Computed values

We ran r2SCAN+U on CrO8Ta2Zn2 in P-1 and found that its n-type DOS effective mass is 6.0 m_0, its conduction band effective density of states N_c at 300 K is 3.7e+20 cm^-3, its gap to the next-higher conduction band in the same spin channel is 0.21 eV, its DOS effective mass m*_DOS (holes) is 22 m_0, its effective valence band density of states (300 K) is 2.6e+21 cm^-3 and its valence-band separation E_v1 − E_v2 within the VBM spin channel is 1.04 eV. When BaSrAg2Sb2 in P-3m1 is calculated with r2SCAN+rVV10, the n-type DOS effective mass is 1.1 m_0, the conduction band effective density of states N_c at 300 K is 3.1e+19 cm^-3, the energy separation between the two lowest conduction bands is 0.33 eV, the hole eff. mass is 0.15 m_0, the DOS effective mass m*_DOS (holes) is 0.29 m_0 and the effective valence band density of states (300 K) is 4e+18 cm^-3. We ran r2SCAN meta-GGA on F3LiPd in Immm and found that its n-type DOS effective mass is 2.5 m_0, its conduction band effective density of states N_c at 300 K is 9.8e+19 cm^-3, its energy separation between the two lowest conduction bands is 0.53 eV, its hole eff. mass is 1.1 m_0, its DOS effective mass m*_DOS (holes) is 5.7 m_0 and its effective valence band density of states (300 K) is 3.4e+20 cm^-3. We ran r2SCAN+U on RaCr(AsO4)2 in C2/m and found that its n-type DOS effective mass is 6.1 m_0, its conduction band effective density of states N_c at 300 K is 3.8e+20 cm^-3, its gap to the next-higher conduction band in the same spin channel is 1.87 eV, its hole eff. mass is 11 m_0, its DOS effective mass m*_DOS (holes) is 7.9 m_0 and its effective valence band density of states (300 K) is 5.6e+20 cm^-3.